Calculated properties

| Compound | Case | Method | Remark | Result |
|---|---|---|---|---|
| N_O near the SiO2/Al0.25Ga0.75N polar-face interfaces | interface 2, Al0.25Ga0.75N (000-1) (N face)/amorphous SiO2, d = 1.2 Å into the SiO2, site bonded to 2 Si atoms | r²SCAN | one site in one model; a metastable level in HSE06; the same calculation in HSE06 missed its lab check | (0/-1) charge transition level above the VBM of Al0.25Ga0.75N 1.37 eV |
| gaseous NbOF2 | name: difluorooxoniobium | binary-encounter-Bethe (BEB) theory on G0W0 levels//ωB97X-D3(BJ) | not checked against measurements | maximum total electron-impact ionization cross section 8.21 Å²; peak position of the electron-impact ionization cross section 100 eV |
| polar Pca2₁ Hf0.5Zr0.5O2 containing Tb on 18.8% of cation sites together with compensating O-site vacancies on 4.69% of O sites | no applied stress, one SQS realization with cell contents Hf13Zr13Tb6O61 | HSE06 on r2SCAN+rVV10 geometries | not checked against measurements; the polar phase is strongly distorted; a more distorted form of the stress-free polar phase is lower; 4f levels left out | calculated band gap (counting any defect levels) 5.3 eV |
| hydroxylated hexagonal La2O3(0001) (10.0 OH/nm²) | F atom (in F5W; bonded to W; F-W 1.87 Å) of the adsorbed product of the step O-H* + WF6 → O-WF5* + HF, adsorbed at an areal density of 0.83/nm² | r2SCAN ΔSCF on r2SCAN+rVV10 geometries | not checked against measurements; one of several forms of this termination; the surface is metastable, as it has a lower form; the product may have lower forms; a little less sure, as it converged slowly | ΔBE(F 1s) vs. F bonded to W in WF6(g) -4.95 eV; final-state contribution to the F 1s core-level shift relative to F bonded to W in gas-phase WF6 -1.21 eV |